HSE06 ΔSCF on r2SCAN+rVV10 geometries predicts that a surface Hf atom (bonded to 3 O and 3 F; 2.7 Å below the adsorbate-free surface's top heavy atom) beside intact adsorbed N2H4 on a-HfO₂ (6.7 F/nm²) (coverage = 0.84/nm2) (remark: its lab check passed, but had no case like this; one small patch, and a learned potential made the glass; the surface is metastable, as it has a lower form; a bond of the surface opens; less sure for a transition metal in a compound) has a Hf 4f7/2 core-level shift with respect to the substrate line of 0.92 eV.